{"formula": "F-covered monoclinic HfO2(-111), 18.3 F atoms/nm²", "case": "reaction Hf(dmae)* + 3 F* → Hf vacancy + HfF3(dmae)(g) (dmae = 2-dimethylaminoethoxide) at a top Hf atom (originally bonded to 6 F; already out on the surface, 6.3 Å from its lattice site), in a rebuilt form of the surface, 1.31 nm² cell", "xc": "r2SCAN+rVV10", "remark": "not checked against measurements; the surface has many rebuilt forms, and lower ones may exist; the surface is metastable, as it has a lower form", "energy required for desorption of the etch product [eV]": 3.09}
{"formula": "β-phase ZrF4(100) with a single added ZrF4 unit", "case": "reaction ZrH2* + 2 F* → ZrH2F2(g) at the added Zr atom (originally bonded to 6 F), 1.54 nm² cell", "xc": "ωB97M-V//r2SCAN+rVV10", "remark": "not checked against measurements", "energy required for desorption of the etch product [eV]": 2.39}